Task: estimate the DFT (PBEsol) result for monoclinic ordered LaCl1.5Br1.5 (space group No. 6) (remark: doubtful).
Answer: m_h* (harmonic average over directions) 0.899 m_e

In the lab, unstrained AlSb (zincblende, F-43m) shows a hole mass of 0.4 m_e (300 K).
Q: What does DFT (r2SCAN) give for cubic AlSb (ε_biax = +2% in the (001) plane)?
A: The m_h* (harmonic average over directions) is 0.186 m_e, the energy relative to the unstrained structure is 6.192 meV atom⁻¹ and the average of the two in-plane principal stresses (tension taken as positive) is 1.659 GPa.

Task: estimate the WC result for tetragonal CdSc2S4 (space group No. 82) (constrained to the CdAl2S4 lattice).
Answer: m_h* (harmonic average over directions) 2.042 m_e

Task: estimate the DFT (PBEsol) result for monoclinic ordered In0.4Ga0.6N (space group No. 5) ([010] axis strained uniaxially by -3%).
Answer: m_h* (harmonic average over directions) 0.183 m_e and energy relative to the unstrained structure 4.512 meV atom⁻¹